First-principles data

HISS gives an In vacancy close to the interface between Al$_{2}$O$_{3}$ and the In-terminated InP(001) surface (1.2 Å from interface 1 toward the InP bulk, top cation-terminated (001) InP/Al$_{2}$O$_{3}$ boundary, bonds to 2 O + 2 P) (remark: one site in one model; the defect moves or rebonds away from this site; includes a wider rearrangement of the stack; not converged with the cell's size; a charge may be bound only by the small cell; the same calculation in HSE06 missed its lab check) an ε(+3/+1) − E$_{VBM}$, InP of 0.69 eV.

TASK predicts that a dangling-bond center P2O≡In• near the interface between HfO$_{2}$ and an In-terminated InP(001) substrate (depth 1.0 Å in InP from interface 2, between its lower cation-terminated (001) face and HfO$_{2}$) (remark: one site in one model; one charge is only metastable; the carrier is trapped on other atoms nearby; the same calculation in HSE06 failed its lab check on Si and SiC) has an ε(+1/-1) − E$_{VBM}$, InP of 1.79 eV.